First-principles data

Q: What does DFT-r2SCAN give for K2Na3LiSb2 [P-4m2]?
A: The volume is 27.4 Å³ per atom.

Q: What does r2SCAN+rVV10, calibrated give for Cs2SnO3 [Cmcm]?
A: The isomer shift of ¹¹⁹Sn is 0.48 mm/s.

Q: What does r2SCAN+rVV10 give for Rb3YF6 [Fm-3m]?
A: The net moment is 0.00 μB per atom.

Q: What does DFT-PBEsol give for LuCo2Si2 [I4/mmm] (wavelength: 633, thickness: 10)?
A: The yellowness b* is 5, the chroma C* is 8, the share of sunlight that a flat surface absorbs is 43 %, the transmittance of daylight through a film 10 nm thick is 38 %, the width of the hyperbolic range of photon energy is 0.00 eV and the contrast of the reflectance between polarisations at 633 nm is 31 points.

Task: estimate the r2SCAN+rVV10 result for NaTe [P63/mmc].
Answer: volume 31.6 Å³ per atom

Task: estimate the DFT-r2SCAN result for Zr3Nb2Sn3B [P63/mcm].
Answer: theoretical band gap 0.00 eV

Task: estimate the DFT-r2SCAN result for MgZnF4 [P21/c].
Answer: shear modulus 45 GPa and Young's modulus 120 GPa

Task: estimate the DFT-r2SCAN result for CaCdIn2 [P4/mmm].
Answer: density 6.32 g/cm³, energy above competing phases 84 meV/atom, cohesive energy 2.35 eV/atom and states at Fermi level 0.49 per eV per atom